Calculated properties

- alpha-WO₃ (P4/nmm), fluorine-for-oxygen substitution (next to 1 W), biaxial ε∥ = -0.8% on (001), doping level 1/24: GGA-PBE (remark: doubtful: it includes the strain energy of another functional's geometry) substitution energy -0.81 eV
- LiTi₂O₄ (Imm2), hydrogen-for-oxygen substitution (site 3 of 4), 1/20 substitution: GGA-PBEsol substitution energy 5.01 eV
- WMoS2Se2 (P3m1), Cl substituting for Se (next to 3 Mo), 1 in 8: MACE-MPA-0+D3(BJ) (machine-learned potential) substitution energy 0.13 eV
- ReO₃ (P6₃22), vanadium-for-rhenium substitution, biaxial ε∥ = +1.5% on (0001), doping level 1/6: PET-MAD-S 1.6 (machine-learned potential) substitution energy -1.78 eV
- Ti₄CdAlC₂ (P6̄m2), iron-for-aluminum substitution, 1/4 substitution: GGA-PBEsol (remark: doubtful: it includes the strain energy of another functional's geometry) substitution energy 2.13 eV
- NbMoN2 (Pmm2), W substituting for Nb, 1 in 8: r2SCAN+SOC (remark: doubtful: it includes the strain energy of another functional's geometry) substitution energy 2.33 eV
- MgCdPI (P3m1), S substituting for P, under -1% of biaxial strain in the (0001) plane (on the ordered crystal's own axes), 1 in 9: GGA-PBE (remark: doubtful) substitution energy -0.35 eV
- W₂Ta (P3̄m1), niobium-for-tantalum substitution, 1/9 substitution: GGA-PBE (remark: doubtful) substitution energy 0.04 eV
- NiSi2 (Fm-3m), Au substituting for Ni, 1 in 8: SCAN (remark: doubtful: it includes the strain energy of another functional's geometry) substitution energy 2.12 eV
- NiCu2 (Fm-3m), Mn substituting for Ni, 1 in 8: r²SCAN substitution energy -0.06 eV
- NaLiNb₂O₆ (R3), magnesium-for-lithium substitution, 1/4 substitution: PET-OMat-S (machine-learned potential) substitution energy -0.85 eV
- KScO₂ (R3̄m), rubidium-for-potassium substitution, 1/7 substitution: MACE-MPA-0 (machine-learned potential) substitution energy 0.45 eV
- MoGeSi (I4mm), arsenic-for-germanium substitution, 1/9 substitution: GGA-PBE substitution energy 0.32 eV
- ordered Si₀.₅Ge₀.₃₇₅Sn₀.₁₂₅ (P3m1), phosphorus-for-germanium substitution (site 1 of 3), 1/12 substitution: r²SCAN substitution energy 0.53 eV
- PdTiMoS6 (Cm), Sb substituting for S (site 1 of 6), 1 in 30: PBE+D3(BJ) substitution energy 0.83 eV
- 4Hc-TaSe₂ (P6₃mc), phosphorus-for-selenium substitution (site 2 of 4), 1/24 substitution: PET-OMAD-S (machine-learned potential) (remark: doubtful: it includes the strain energy of another functional's geometry) substitution energy 1.31 eV
- MoCSi (I4mm), Ga substituting for C, 1 in 9: MACE-MPA-0 (machine-learned potential) substitution energy -0.84 eV
- HfNI (R3̄m), zirconium-for-hafnium substitution, 1/8 substitution: BLYP (remark: doubtful: it includes the strain energy of another functional's geometry) substitution energy -0.06 eV
- SnWS3Se (P3m1), P substituting for Se, 1 in 4: r2SCAN+D3(BJ) substitution energy 1.21 eV
- trigonal Te (P3221), Bi substituting for Te, 1 in 27: PBEsol+D3(BJ) (remark: doubtful: it includes the strain energy of another functional's geometry) substitution energy -0.20 eV
- LiBiF₆ (R3̄), molybdenum-for-bismuth substitution, 1/4 substitution: GGA-PBEsol (remark: doubtful: it includes the strain energy of another functional's geometry) substitution energy -5.51 eV
- Y2ScInN4 (C2/m), Mg substituting for In, 1 in 4: PET-OMAD-S (machine-learned potential) substitution energy -1.36 eV
- Cs₂LiCl₃ (P2₁/m), selenium-for-chlorine substitution (7-fold site), 1/12 substitution: GGA-PBE substitution energy 3.14 eV
- 2H-AlP, antimony-for-phosphorus substitution, 1/18 substitution: PET-MAD-S 1.6 (machine-learned potential) substitution energy 1.58 eV
- Cu2InGaSe4 (I-4), Mg substituting for Cu (site 1 of 2), 1 in 8: PBE+rVV10L (remark: doubtful: it includes the strain energy of another functional's geometry) substitution energy -0.94 eV
- KCd₁₃ (Fm3̄c), aluminum-for-cadmium substitution (12-fold site), 1/26 substitution: GGA-PBE (remark: doubtful: it includes the strain energy of another functional's geometry) substitution energy 0.21 eV
- CaCdF₄ (R3̄m), aluminum-for-calcium substitution, 1/4 substitution: GGA-PBE substitution energy 2.68 eV
- stishovite (SiO₂), germanium-for-silicon substitution, 1/8 substitution: GGA-PBEsol substitution energy 3.36 eV
- HgZn5SeTe5 (P3m1), Ga substituting for Zn (site 2 of 5), 1 in 15: GGA-PBE (remark: doubtful: it includes the strain energy of another functional's geometry) substitution energy 0.65 eV
- BaScO₂I (C2/c), sulfur-for-iodine substitution, 1/6 substitution: GGA-PBEsol substitution energy 2.58 eV
- ordered In₀.₇₅Ga₀.₂₅P (Amm2), titanium-for-indium substitution (site 2 of 2), 1/12 substitution: GGA-PBEsol substitution energy -0.08 eV
- ordered SnS₁.₅Te₀.₅ (P3m1), arsenic-for-sulfur substitution (site 2 of 3), 1/12 substitution: r2SCAN+D3(BJ) substitution energy 1.58 eV